linear response in r2SCAN run on Sc6AsSe5 (space group C2/m) finished: electron-phonon coupling strength = 0.41
linear response in r2SCAN run on YTc4Si2 (space group Cmmm, orthorhombic), spin-orbit: if heavy finished: electron-phonon coupling strength = 0.76
linear response in PBEsol run on ZrNb2C3 (space group P-3m1, trigonal) finished: electron-phonon coupling strength = 0.64
linear response in r2SCAN run on Nb3VB8 (space group P6/mmm, hexagonal), spin-orbit: if heavy finished: electron-phonon coupling strength = 0.70
linear response in r2SCAN run on ZrRhIn (space group P-62m, hexagonal) finished: electron-phonon coupling strength = 1.00
linear response in PBEsol run on Y2Co3Al9 (space group Cmcm, orthorhombic) finished: electron-phonon coupling strength = 0.29
linear response in r2SCAN run on thorium dodecaboride (space group Fm-3m, cubic) finished: electron-phonon coupling strength = 0.29
linear response in r2SCAN run on fluorite-type niobium dihydride, spin-orbit: if heavy finished: electron-phonon coupling strength = 0.45
linear response in r2SCAN run on InZr2Te4 (space group P2/m) finished: electron-phonon coupling strength = 0.50